First-principles data

vdW-DF2 predicts that SiHCl3 on the 0.25 ML hcp-O (2×2) precovered Ru(0001) surface (coverage 0.99 per nm², reacted: split into SiCl2 (on O and Ru), H (on Ru) and Cl (on Ru), 1 Si-H and 1 Si-Cl bonds opened) has a closest bonding distance of adsorbate Si to surface O of 1.63 Å. scalar-relativistic MP2 gives a free pair of neutral lithium and silver atoms (zero of energy at infinitely separated atoms, lowest electronic state obtained) (remark: not checked against measurements) an interaction potential at an internuclear distance of 0.35 Å of 832.2 eV, an interaction potential at an internuclear distance of 0.4 Å of 583.4 eV, an interaction potential at an internuclear distance of 0.45 Å of 419.5 eV, an interaction potential at an internuclear distance of 0.5 Å of 309.4 eV, an interaction potential at an internuclear distance of 0.6 Å of 179.6 eV and an interaction potential at an internuclear distance of 0.7 Å of 110.2 eV. r2SCAN predicts that an O atom (bonded to 1 Ga and 2 Zn; 3.02 Å from the defect) at interstitial H (charge +1; as a hydroxyl; nearest metals Zn at 2.4 Å, Zn at 2.5 Å, Ga at 2.6 Å, In at 2.8 Å and Zn at 2.8 Å) in a-InGaZnO4 model prepared by cooling at 270 K/ps (remark: not checked against measurements; a learned potential made the glass; includes a lasting rearrangement of the glass; without the cell's charged background, about 0.2 eV higher per unit of positive charge; with the core hole its sign may differ) has an initial-state chemical shift of the O 1s binding energy from its mean in the defect-free film of -0.45 eV and a change in the atom's initial-state O 1s binding energy on introducing the defect of 0.05 eV. r2SCAN+rVV10//rev-vdW-DF2 gives an adlayer of CHC on Al-terminated θ-CuAl2(001) (1.46 nm² cell) (remark: not checked against measurements; the surface itself rearranges) an average formation energy per adsorbate at a coverage of 2.7 nm⁻², relative to gas-phase CH4 and H2 of 3.59 eV, an average formation energy per adsorbate at a coverage of 6.2 nm⁻², relative to gas-phase CH4 and H2 of 3.60 eV and an average formation energy per adsorbate at a coverage of 10.9 nm⁻², relative to gas-phase CH4 and H2 of 4.04 eV. r2SCAN gives an O atom (neighbours Zn at 1.94 Å (which has 4 O), Zn at 2.03 Å (4 O), Ga at 2.08 Å (5 O), Zn at 2.17 Å (4 O); 3.08 Å from the defect) at an O vacancy holding one H (charge +1; as H on metal; the missing O was bonded to 2 Ga and 2 Zn; nearest metals Ga at 1.7 Å, Zn at 2.5 Å, Zn at 2.7 Å, Zn at 3.4 Å and Ga at 3.6 Å) in a-GaZnO (Ga:Zn = 1:2) (remark: such values missed their lab check; a learned potential made the glass; includes a lasting rearrangement of the glass) a ¹⁷O quadrupole coupling C_Q (eQV_zz/h) of -1.63 MHz and a quadrupolar asymmetry parameter η_Q of 0.08. rev-vdW-DF2 gives Mo(321) with adsorbed C2H5 a shortest interfacial C–Mo bond, adsorbate C to surface Mo of 2.25 Å, a shortest interfacial H–Mo bond, adsorbate H to surface Mo of 2.02 Å, a maximum C-H bond length within the adsorbate of 1.17 Å and an intra-adsorbate C–C bond length of 1.52 Å. r2SCAN+rVV10//rev-vdW-DF2 predicts that the H adatom on Ir(111) at an initial EtCp coverage of 2.5 nm⁻² (lateral cell area: 1.61 nm²) (remark: the same calculation in rev-vdW-DF2 missed its lab check on clean surfaces) has an energy of formation from H2(g) of -0.56 eV. r2SCAN+rVV10 predicts that adsorbed ClF3 on the hydroxylated (-111) surface of monoclinic HfO2, with 2.3 terminal and 2.3 bridging OH groups per nm² (undissociated, 0.76 molecules/nm²) (remark: partly dissociated, with a bond stretched by over 18%; at best metastable, as a reacted form is lower in r2SCAN+rVV10) has a closest bonding distance of adsorbate F to surface Hf of 2.09 Å, a closest bonding distance of adsorbate Cl to surface O of 1.85 Å and a largest Cl-F bond length change, adsorbed minus free molecule of 0.371 Å. ωB97M-V without VV10//ωB97X-D3(BJ) predicts that gaseous Fe(CO)3(PH3) (name: tricarbonyl(phosphine)iron) (remark: a ground state's spin is unsure) has a molecular dipole moment of 4.54 D. RPBE on rescaled r2SCAN geometries predicts that a free-standing 3.98 nm thick (0001) film of MoP in P-6m2 (25 atomic layers, both faces Mo-terminated) (remark: this method missed its lab check on elements' work functions) has a WF of 3.92 eV. r2SCAN with semicore states predicts that an In atom (bonded to 5 O at 2.08 to 2.28 Å) in amorphous mixed oxide of indium, gallium and zinc in the atomic proportions 4:1:1 (pristine, quenched model 2) (remark: such values missed their lab check, which had only other elements; a learned potential made the glass; the sign means little, as η is near 1) has a QCC C_Q for In-115 of 182 MHz. rev-vdW-DF2 predicts that the dissociation step *CH3N(CH)CH → *CH3NCH + *CH on the (110) facet of RhAl terminated by both Al and Rh has a C-N separation at the saddle point for the dissociating bond of 2.02 Å, a modulus of the imaginary harmonic frequency of the transition structure on a rigid slab of 342 cm⁻¹, a net Bader charge of the adsorbate at the transition state of -0.79 e and a change in forward activation energy on including zero-point energy of -0.11 eV. r2SCAN + T-matrix and Boltzmann transport gives the point defect O_i in β-Si3N4 (with 1 × 10²⁰ cm⁻³ of charge-neutral defects) (remark: this method missed its lab check; this method makes the pure crystal's conductivity far too high) a phonon thermal conductivity normal to the c-axis at 300 K of 102 W/m·K and a κ_L ∥ c at 300 K of 203 W/m·K. r2SCAN ΔSCF predicts that the point defect H_i in AlN (charge +1, atom: Al with 4 N at 1.83 to 2.09 Å and 3 Al at 2.59 Å, 2.0 Å from the defect) (remark: such values missed their lab check, which had only other elements) has a change in aluminum 2p binding energy from its perfect-crystal value of 0.92 eV, an Al 2p BE shift due to initial-state effects, relative to the perfect lattice of 0.96 eV and a final-state relaxation contribution to the Al 2p BE shift from the perfect-lattice value of -0.04 eV. PBEsol with a finer k-mesh on r2SCAN+rVV10 geometries predicts that a Pca2_1 Hf0.5Zr0.5O2(111) ferroelectric capacitor with Au(111) electrodes under short-circuit boundary conditions (idealized single-domain stack with sharp interfaces, ordered alloy film of 6 cation planes, its in-plane lattice imposed on cubic close-packed Au, polarization taken as the change from cubic fluorite) (remark: the same calculation in r2SCAN+rVV10 missed its lab check; the electrode is strained by up to 7.2%; an electrode reconstructed; includes any change in the interface's bonding) has a change in electron barrier height on polarisation reversal (pointing away from the electrode minus towards it) of 0.33 eV. HSE06 predicts that YPdSn in Pnma, #62 (r2SCAN cell and atomic positions, with c > a > b) has a Sharvin conductance per unit area through the (001) plane of 0.317 ×10¹⁵ S/m², a Sharvin conductance per unit area through the (100) plane of 0.383 ×10¹⁵ S/m², a Sharvin conductance per unit area through the (010) plane of 0.464 ×10¹⁵ S/m², a Sharvin conductance per unit area through the (110) plane of 0.437 ×10¹⁵ S/m², a Sharvin conductance per unit area through the (101) plane of 0.365 ×10¹⁵ S/m² and a Sharvin conductance per unit area through the (011) plane of 0.436 ×10¹⁵ S/m². rev-vdW-DF2 predicts that a bilayer of WSSe (S-W-Se from the bottom) in AbA CbC stacking (stacking sequence read from the bottom up, capital letters denote anions) (remark: not checked against measurements) has an electrostatic potential difference (vacuum above minus vacuum below) of 1350.2 mV, an interlayer shear phonon frequency with the layers treated as rigid of 11.3 cm⁻¹ and an ω_LBM (rigid layers) of 25.2 cm⁻¹. CCSD(T)//PBE0-D3(BJ) gives the gas-phase reaction SiH3CH2CHCH2 → CH3CHCH2 + SiH2 (remark: not checked against measurements) an enthalpy change for the reaction at 298 K of 221.5 kJ/mol. HSE06 on r2SCAN geometries predicts that an O atom (bonded to 1 In and 3 Zn; 3.06 Å from the defect) at an O vacancy holding one H (charge +1; as H on metal; the missing O was bonded to 2 In and 2 Zn; nearest metals Zn at 1.8 Å, Zn at 2.3 Å, In at 2.5 Å, In at 2.6 Å and Zn at 2.8 Å) in a-InZnO (In:Zn = 1:3) (remark: such values missed their lab check; a learned potential made the glass; the sign means little, as η is near 1) has a ¹⁷O quadrupole coupling C_Q (eQV_zz/h) of 2.26 MHz. rev-vdW-DF2 predicts that the reaction cyclo[C(CH3)(SiH)CHCHCHCH]* → (MeCp)* + SiH* on Sc/Si-terminated ScSi(010) (axes c < a < b) (remark: not checked against measurements; the program warned about an electronic state) has a reaction energy with each species adsorbed separately of -1.61 eV. rev-vdW-DF2//r2SCAN+rVV10 gives the reaction GeH4(g) + H* → GeH3* + H2(g) (exchange with a surface group; the molecule's Ge atom gives one of its own H atoms to the leaving group, and takes the surface's) at a surface Si atom on H-terminated Si(001)-(2×1) with a subsurface P neighbour (one atom, just below the reaction site) (lateral cell area of 2.36 nm²) (remark: not checked against measurements; other bonds change too; the product isn't quite the equation's) an energy of the separated products relative to the separated reactants of 0.82 eV, an E_rxn with the gaseous product still adsorbed, relative to the separated reactants of 0.78 eV and a desorption energy of the gas-phase product of 0.04 eV. CCSD(T)//PBE0-D3(BJ) gives the gas-phase reaction InH2(NHtBu) → InH2(NH2) + Me2C=CH2 (remark: not checked against measurements) a ΔH(298 K) of reaction of 63.7 kJ/mol. rev-vdW-DF2 predicts that the band of the symmetric N-H stretch of NH2 bonded to Si (the higher in wavenumber of 2 such; one mode per cell) at the reacting site after the step N-H* + MoO2Cl2 → N-MoO2Cl* + HCl on Si(100)-(2×1) surface made up of H–Si–Si–NH2 dimers with all NH2 groups on one side of the row (A_cell = 1.2 nm²) (remark: the product may have lower forms) has a ν̃_harm of 3389 cm⁻¹. r2SCAN-D4//ωB97X-D3(BJ) gives the gas-phase dissociative ionization e⁻ + BH(OiPr) → BH + OiPr⁺ (rearranged) + 2 e⁻ (remark: not checked against measurements) a 0 K thermochemical limit for the reaction of 11.16 eV.